Computed values

Within DFT (PBEsol), BaPb3F8 [Pm-3m] is found to have a volume per atom of 17.6 Å³ per atom.
PbCaF6 [Fm-3m] was studied in vdW-DF-C09, where its formation energy equals -2.79 eV atom⁻¹.